Calculated properties

| formula | space group | case | theory | remark | result | experimental value |
|---|---|---|---|---|---|---|
| NiMgP₂O₇ | C2 | arsenic-on-oxygen substitution (As(O)) (site 1 of 4), site fraction 1/21 | PBEsol+SOC | doubtful | calculated widest gap near the Fermi level 1.828 eV | - |
| SnAg₂MgTe₄ | I4̄ | - | HSE06 | - | calculated widest gap near the Fermi level 1.130 eV; calculated gap between filled and empty levels 1.130 eV | - |
| CaGa2SiN4 | I-42m | - | PBEsol | - | calculated widest gap near the Fermi level 1.806 eV; calculated gap between filled and empty levels 1.806 eV | - |
| RhZnScO₄ | Imma | lead-on-rhodium substitution (Pb(Rh)), site fraction 1/4 | HSE06 | - | calculated widest gap near the Fermi level 0.469 eV; calculated gap between filled and empty levels 0.433 eV; net spin moment of the cell 1 μB; largest spin moment on one atom 0.193 μB | - |
| Zn₃HgCd₄Se₈ | P3m1 | - | r2SCAN+D4 | - | calculated widest gap near the Fermi level 0.669 eV; calculated gap between filled and empty levels 0.669 eV | - |
| AlCl₃ (aluminium chloride) | - | tin-on-aluminum substitution (Sn(Al)) in a sheet, site fraction 1/8 | r2SCAN+rVV10 | - | calculated widest gap near the Fermi level 3.267 eV; calculated gap between filled and empty levels 0.482 eV | - |
| ordered Ga₀.₂₅Al₀.₇₅Sb | I4̄2m | germanium-on-aluminum substitution (Ge(Al)) (site 1 of 3), site fraction 1/12 | BEEF-vdW | - | calculated widest gap near the Fermi level 0.331 eV; calculated gap between filled and empty levels 0.000 eV | - |
| C-type scandia | - | bromine-on-oxygen substitution (Br(O)), site fraction 1/24 | r2SCAN+D3(BJ)-ATM | - | calculated widest gap near the Fermi level 3.208 eV; calculated gap between filled and empty levels 0.954 eV | undoped Sc2O3 (Ia-3): band gap = 6.0 eV (approximate) |
| delafossite CuLaO₂ | R3̄m | beryllium-on-copper substitution (Be(Cu)), x_Be = 25% | PBEsol | doubtful: the moment doesn't fit the electron count, so bands are partly filled on this k-mesh | calculated widest gap near the Fermi level 1.961 eV; calculated gap between filled and empty levels 0.000 eV | - |
| orthorhombic silicon diselenide | Ibam | - | HISS | - | calculated widest gap near the Fermi level 3.038 eV; calculated gap between filled and empty levels 3.038 eV | SiSe2 (phase not stated): band gap = 2.4 eV |
| CrRb₂F₅ | P4/mmm | sulfur-on-fluorine substitution (S(F)) (2-fold site), site fraction 1/20 | HSEsol | - | calculated widest gap near the Fermi level 2.457 eV; calculated gap between filled and empty levels 1.823 eV; net spin moment of the cell 1 μB; largest spin moment on one atom 2.525 μB | - |
| PdSe₂O₅ | C2/c | antimony-on-selenium substitution (Sb(Se)), site fraction 1/8 | HSE06 | - | calculated widest gap near the Fermi level 1.682 eV; calculated gap between filled and empty levels 0.896 eV; net spin moment of the cell 1 μB; largest spin moment on one atom 0.394 μB | - |